{"compound": "SrHgSn", "space_group": "P63mc", "method": "r²SCAN", "bulk modulus [GPa]": 37}
{"compound": "Sb2F13", "space_group": "P-1", "method": "r2SCAN+rVV10", "bulk modulus [GPa]": 14}